Simulation summary

monoclinic Co2CuAl4 in #12 by PBEsol+SOC → average DOS within approximately ±0.2 eV of the Fermi level 0.703 states/eV per atom, largest atomic spin magnetic moment 0.663 μB, maximum on-site orbital magnetic moment (absolute value) 0.037 μB